{"compound": "CrAl4", "space_group": "Im-3m", "method": "LDA", "remark": "doubtful: the gap is so narrow that the bands may be crossed or inverted", "calculated smallest direct gap [eV]": 0.181}